crystal, system, method, remark, result
amorphous indium-gallium oxide (1:2 In:Ga), "Ga atom (bonded to 4 O; 3.71 Å from the defect) at interstitial H (charge -1; as H on metal; nearest metals In at 1.9 Å, In at 2.0 Å, Ga at 3.2 Å, Ga at 3.2 Å and In at 3.5 Å)", LAK on r2SCAN geometries, such values missed their lab check; a learned potential made the glass; usually not the lowest form at this charge; includes a lasting rearrangement of the glass, ⁷¹Ga C_Q 22.5 MHz
amorphous gallium-zinc oxide (1:5 Ga:Zn), "Ga atom (with a share of the trapped electrons; neighbours O at 1.89, 1.92 and 1.94 Å; nearest metal Zn at 2.46 Å; 1.58 Å from the defect) at an O vacancy holding one H (charge -1; as H on metal; the missing O was bonded to 1 Ga and 3 Zn; nearest metals Ga at 1.6 Å, Zn at 1.7 Å, Zn at 2.1 Å, Zn at 2.2 Å and Zn at 3.0 Å)", LAK on r2SCAN geometries, "such values missed their lab check; a learned potential made the glass; it may ionize in a larger cell; metals trap two of the electrons, and in HSE06 such forms are almost never as stable as charge +1", ⁷¹Ga C_Q -20.0 MHz; quadrupole asymmetry parameter η 0.46
amorphous Ga-Zn oxide (Ga:Zn = 1:1), "Ga atom (bonded to 4 O; 3.84 Å from the defect) at an O vacancy holding one H (charge -1; as H on metal; the missing O was bonded to 1 Ga and 2 Zn; nearest metals Zn at 1.5 Å, Zn at 2.1 Å, Ga at 2.7 Å, Ga at 2.9 Å and Ga at 3.4 Å)", HSE06 on r2SCAN geometries, such values missed their lab check; a learned potential made the glass; metals trap two of the electrons, ⁷¹Ga C_Q -18.4 MHz
amorphous Ga2O3, "Ga atom (bonded to 4 O; 1.57 Å from the defect) at an O vacancy with one H 2.9 Å away (charge -1; as H on metal; the missing O was bonded to 3 Ga; the metals nearest to the vacant site are Ga at 1.3 Å, Ga at 1.6 Å, Ga at 2.6 Å, Ga at 3.5 Å and Ga at 3.5 Å)", LAK on r2SCAN geometries, such values missed their lab check; a learned potential made the glass; metals trap two of the electrons, ⁷¹Ga C_Q 23.0 MHz
amorphous indium-gallium oxide (1:5 In:Ga), "Ga atom (bonded to 4 O; 3.32 Å from the defect) at interstitial H (charge -1; as a hydroxyl; nearest metals Ga at 2.4 Å, Ga at 2.5 Å, Ga at 2.5 Å, Ga at 2.7 Å and Ga at 2.8 Å)", LAK on r2SCAN geometries, "such values missed their lab check; a learned potential made the glass; metals trap two of the electrons, and in HSE06 such forms are almost never as stable as charge +1; the sign means little, as η is near 1", ⁷¹Ga C_Q 13.6 MHz
amorphous In-Ga-Zn oxide (In:Ga:Zn = 1:3:6), "Ga atom (bonded to 4 O; 2.50 Å from the defect) at interstitial H (charge -1; as a hydroxyl; nearest metals Ga at 2.5 Å, Zn at 2.5 Å, In at 3.0 Å, In at 3.0 Å and Ga at 3.0 Å)", LAK on r2SCAN geometries, "such values missed their lab check; a learned potential made the glass; it may ionize in a larger cell; metals trap two of the electrons, and in HSE06 such forms are almost never as stable as charge +1", ⁷¹Ga C_Q -9.4 MHz
amorphous gallium-zinc oxide (2:1 Ga:Zn), "Ga atom (bonded to 4 O; 3.73 Å from the defect) at an O vacancy (charge +2; the missing O was bonded to 2 Ga and 1 Zn; nearest metals Ga at 1.8 Å, Zn at 2.3 Å, Ga at 2.4 Å, Ga at 3.1 Å and Ga at 3.1 Å)", HSE06 on r2SCAN geometries, such values missed their lab check; a learned potential made the glass, ⁷¹Ga C_Q -16.9 MHz
amorphous InGaZnO_x (In/Ga/Zn molar ratio 1/4/1), "Ga atom (bonded to 4 O at 1.82 to 1.89 Å) (the lower in coupling of 2 such), no defects, quench #6", HSE06 on r2SCAN geometries, such values missed their lab check; a learned potential made the glass, ⁷¹Ga C_Q -22.6 MHz